Computed values

Al3N2As (space group P3m1, #156), on the lattice of Al3N2P | r2SCAN+D3(BJ) | ρλ along the c-axis: 33.08 10⁻¹⁶ Ω m²
B2 IrAl (space group Pm-3m, #221), -1% biaxial strain in the (001) plane | GGA-PBEsol | ρλ along the c-axis: 14.20 10⁻¹⁶ Ω m² | total energy per atom referenced to zero strain: 2.686 meV per atom | average of the two in-plane principal stresses (tension taken as positive): -2.425 GPa
ReB2 (space group R-3m) | r2SCAN meta-GGA | ρλ along the c-axis: 12.68 10⁻¹⁶ Ω m²
TiZr2N3 (space group P-3m1, #164) | GGA-PBEsol | ρλ along the c-axis: 7.187 10⁻¹⁶ Ω m²
CsCl-type ZrRu, +1.5% biaxial strain in the (001) plane | GGA-PBE | ρλ along the c-axis: 17.45 10⁻¹⁶ Ω m² | total energy per atom referenced to zero strain: 8.081 meV per atom | average of the two in-plane principal stresses (tension taken as positive): 5.119 GPa
ordered Hf0.5Ti0.5N (space group P4/mmm, #123), 1 + 1 superlattice | r2SCAN meta-GGA | ρλ along the c-axis: 6.178 10⁻¹⁶ Ω m²
rock-salt zirconium carbide (space group Fm-3m, #225), +0.75% biaxial strain in the (001) plane | GGA-PBEsol | ρλ along the c-axis: 32.69 10⁻¹⁶ Ω m² | total energy per atom referenced to zero strain: 2.409 meV per atom | average of the two in-plane principal stresses (tension taken as positive): 3.999 GPa
CuRu3Al2 (space group P-3m1) | r2SCAN meta-GGA | ρλ along the c-axis: 9.597 10⁻¹⁶ Ω m²